Calculated properties

| crystal | symmetry | case | theory | result |
|---|---|---|---|---|
| orthorhombic Rh7Ge | Pmm2 | - | AM05 | D(E) averaged from about 0.4 eV below to about 0.4 eV above E_F 1.317 states/eV per atom |
| orthorhombic AuAg4In7 | Amm2 | neutral point defect V_In (6-fold site), 24-site supercell | HSE06 hybrid DFT | D(E) averaged from about 0.4 eV below to about 0.4 eV above E_F 0.328 states/eV per atom |
| tetragonal La2Pd5Ge2 | P4/mmm | neutral point defect Ge_Pd (14-fold site), 36-site supercell | DFT (PBEsol) | D(E) averaged from about 0.4 eV below to about 0.4 eV above E_F 0.432 states/eV per atom |
| monoclinic La4B2N5 | C2/m | - | PBEsol+D3(BJ) | D(E) averaged from about 0.4 eV below to about 0.4 eV above E_F 0.141 states/eV per atom |
| monoclinic Rh3Pt5 | C2 | neutral point defect Rh_Pt (next to 4 Pt and 8 Rh), 32-site supercell | r2SCAN+SOC | D(E) averaged from about 0.4 eV below to about 0.4 eV above E_F 1.462 states/eV per atom |
| In6P2As3Sb | P3m1 | neutral In vacancy (site 4 of 6), 36-atom cell | HISS | D(E) averaged from about 0.4 eV below to about 0.4 eV above E_F 0.264 states/eV per atom |
| orthorhombic WSnS3Se | Imm2 | - | r2SCAN meta-GGA | D(E) averaged from about 0.4 eV below to about 0.4 eV above E_F 0.310 states/eV per atom |
| orthorhombic La5As4Sb | Immm | neutral point defect V_Sb, 50-site supercell | HSE06 hybrid DFT | D(E) averaged from about 0.4 eV below to about 0.4 eV above E_F 0.173 states/eV per atom |
| orthorhombic Hf3TiPt6 | Amm2 | - | DFT (PBEsol) | D(E) averaged from about 0.4 eV below to about 0.4 eV above E_F 0.523 states/eV per atom; E_mix (ref. Hf2Pt3 and Ti2Pt3, both I4/mmm) 8.101 meV per atom |
| V2Pd | Fd-3m | neutral Pd vacancy, 24-atom cell | HSE06 hybrid DFT | D(E) averaged from about 0.4 eV below to about 0.4 eV above E_F 0.690 states/eV per atom |
| cubic ScFeIrRh | F-43m | neutral point defect V_Ir, 32-site supercell | DFT (PBEsol) | D(E) averaged from about 0.4 eV below to about 0.4 eV above E_F 0.803 states/eV per atom; spin polarization P close to the Fermi level -52.54 %; net spin magnetisation per cell 33.43 μB; highest spin moment of any atom 3.186 μB |
| hexagonal ZrCuAl | P-6m2 | - | r2SCAN+SOC | D(E) averaged from about 0.4 eV below to about 0.4 eV above E_F 0.550 states/eV per atom |
| monoclinic Hf4SiC2 | P2_1/m | - | r2SCAN+SOC | D(E) averaged from about 0.4 eV below to about 0.4 eV above E_F 0.369 states/eV per atom |
| Y3Fe2Ge7 | P2/m | - | HISS | D(E) averaged from about 0.4 eV below to about 0.4 eV above E_F 0.410 states/eV per atom |
| RhCo6 | I4/mmm | Ni substituting for Co (site 2 of 3), 1 in 30 | r2SCAN meta-GGA | D(E) averaged from about 0.4 eV below to about 0.4 eV above E_F 0.852 states/eV per atom; spin polarization P close to the Fermi level -63.57 %; net spin magnetisation per cell 57.9 μB; highest spin moment of any atom 1.951 μB |
| tetragonal MgAu5As | P4/mmm | neutral point defect V_Au (10-fold site), 28-site supercell | r2SCAN meta-GGA | D(E) averaged from about 0.4 eV below to about 0.4 eV above E_F 0.358 states/eV per atom |